Simulation summary

LAK on r2SCAN geometries run on amorphous InGaZnO_x (In/Ga/Zn molar ratio 2/3/1), O atom (bonded to 1 In and 2 Ga; 2.77 Å from the defect) at an O vacancy with one H 6.0 Å away (charge -1; as H on metal; the missing O was bonded to 1 In and 2 Ga; the metals nearest to the vacant site are In at 2.0 Å, Zn at 2.3 Å, Ga at 2.5 Å, Ga at 3.0 Å and In at 3.1 Å) (remark: such values missed their lab check; a learned potential made the glass; it may ionize in a larger cell; metals trap two of the electrons, and in HSE06 such forms are almost never as stable as charge +1) finished: ¹⁷O quadrupolar coupling constant C_Q = 4.78 MHz
r2SCAN run on amorphous InGaO_x (In/Ga = 2/1), O atom (bonded to 2 In and 1 Ga; 3.08 Å from the defect) at an O vacancy (charge 0; the missing O was bonded to 2 In and 1 Ga; nearest metals Ga at 1.5 Å, In at 1.9 Å, In at 2.4 Å, In at 3.2 Å and Ga at 3.3 Å) (remark: such values missed their lab check; a learned potential made the glass) finished: ¹⁷O quadrupolar coupling constant C_Q = 3.75 MHz, EFG asymmetry parameter η = 0.39
r2SCAN run on amorphous InGaO_x (In/Ga = 1/2), O atom (bonded to 1 In and 2 Ga; 2.94 Å from the defect) at an O vacancy holding one H (charge -1; as H on metal; the missing O was bonded to 1 In and 2 Ga; nearest metals Ga at 1.5 Å, In at 1.6 Å, Ga at 2.3 Å, Ga at 3.3 Å and In at 3.4 Å) (remark: such values missed their lab check; a learned potential made the glass; metals trap two of the electrons, and in HSE06 such forms are almost never as stable as charge +1) finished: ¹⁷O quadrupolar coupling constant C_Q = 5.65 MHz, EFG asymmetry parameter η = 0.68
HSE06 on r2SCAN geometries run on amorphous InGaZnO_x (In/Ga/Zn molar ratio 3/2/1), O atom (bonded to 3 In and 1 Zn at 2.12 to 2.24 Å), defect-free, quenched sample 4 (remark: such values missed their lab check; a learned potential made the glass) finished: ¹⁷O quadrupolar coupling constant C_Q = 3.42 MHz